First-principles data

[r2SCAN+SOC] In3Ga2P4Sb (R3m), (11-20) surface, 6.2 Å film: surface energy = 0.60 J/m2
[WC] Sc3Zr intermetallic, (0001) thin film, ~8 Å thick, outermost Sc replaced by Hf: D(E) averaged from about 0.2 eV below to about 0.2 eV above EF = 2.002 states/eV per atom
[MACE-MPA-0 (machine-learned potential)] K2SrCd2O4 (potassium strontium cadmium oxide) (C2/m): ΔHf = -1.62 eV atom⁻¹
[LDA] Ti4Co7Ge3Si3 (R3m), neutral titanium monovacancy (VTi) (12-fold site), vs. pure elements, 34 atoms/cell (remark: doubtful: it includes the strain energy of another functional's geometry): ΔEf = 3.35 eV
[HSE06] β-H3Fe2O3Cl, chromium dopant on an iron site (CrFe) (4-fold site), sublattice concentration 1/8: calculated width of the largest electronic gap close to EF = 3.107 eV, calculated energy separation between the highest filled and lowest empty states = 3.107 eV, total spin moment ms of the cell = 32 μ_B, highest spin moment of any atom = 3.614 μ_B
[r²SCAN] Au2ZnAl2 intermetallic (Pmmn), (010) surface plane, 4.3 Å thick layer: surface energy = 0.97 J/m2
[HSE06] Hf3C2Si (P63/mmc), neutral silicon monovacancy (VSi), vs. pure elements, 36 atoms/cell (remark: doubtful: it includes the strain energy of another functional's geometry): ΔEf = 2.14 eV
[rVV10] BiTe2Br4 (P-1), iodine dopant on a tellurium site (ITe) (site 2 of 2), sublattice concentration 1/8: ΔE_sub = 0.04 eV